Simulation summary

| formula | symmetry | expt. | functional | enthalpy of formation [eV/atom] |
|---|---|---|---|---|
| magnesium chloride | Cmce | MgCl2 (R-3m): formation enthalpy = -631.2 kJ/mol, or -2.181 eV/atom | vdW-DF-cx | -2.05 |